## LiPt [P-6m2], (11-20) slab, thickness t = 4.1 Å
DFT (LDA) results
remark: doubtful
electronic density of states near the Fermi level (within about 0.2 eV): 0.821 states/eV per atom

## AlAsGa3N3 [P3m1], neutral Ga-on-As antisite defect (GaAs), supercell of 32 atoms
DFT-PBE results
electronic density of states near the Fermi level (within about 0.4 eV): 0.112 states/eV per atom

## rutile magnesium difluoride [P42/mnm], neutral H interstitial defect (H_i), 24-atom supercell, F-rich conditions
PBE+D3(BJ) results
defect formation enthalpy ΔHf: 2.8 eV

## GeO6Si2 [C2], neutral O-site vacancy (VO) (site 2 of 3), 36-site supercell, all Δμ = 0 relative to the elemental phases
SevenNet-l3i5 (machine-learned potential) results
defect formation enthalpy ΔHf: 5.5 eV

## InGaSSe [P-6m2], Pb substituting for Ga, 12.5% Pb
HSEsol results
calculated largest Eg near the Fermi energy: 0.388 eV
calculated energy of the lowest unoccupied state relative to the highest occupied state: 0.000 eV

## HfPtSSe3 [Pm]
PBE+D3(BJ) results
cell parameter a: 5.755 angstrom
b-axis length: 3.685 angstrom
lattice parameter c: 6.051 angstrom
mass per unit volume: 8.314 g/cc
average distance from each atom to its closest neighbor: 2.500 angstrom
conventional-cell β: 90.87 degrees

## Ti6SeS5 [P-6m2], Te substituting for S (site 2 of 3), 20% Te
DFT-PBEsol results
cell parameter a: 3.293 angstrom
lattice parameter c: 19.91 angstrom
average distance from the impurity site to the 6 nearest atoms: 2.745 angstrom
lattice volume change on a per-atom basis: 6.487 %

## MgO8Ta2Ti [P2], Ru-for-Ta substitution (RuTa) (6-fold site), 1 out of 4
DFT-r2SCAN results
net magnetic moment of the simulation cell (spin only): 3 μ_B
largest local magnetic moment (spin contribution): 1.497 μ_B

## ordered InSe0.5S0.5 [P-3m1], nanosheet, thickness 1 layer
PBE+D3(BJ) results
cleavage energy: 0.3 J/m^2

## TiTaAlC [P63mc], neutral Ta-on-Ti antisite, 32-atom cell
DFT-PBEsol results
electronic density of states near the Fermi level (within about 0.4 eV): 0.342 states/eV per atom

## GaInPSb [P3m1], (11-20) slab, thickness t = 6.4 Å
PBE+D3(BJ) results
remark: doubtful: it includes the strain energy of another functional's geometry
surface energy σ: 0.5 J/m^2

## Ba2IrO4, (001) film, about 13 Å thick (on the ordered crystal's own axes), with Pb for the outermost Ba
DFT-PBEsol results
E_vac − EF: 3.9 eV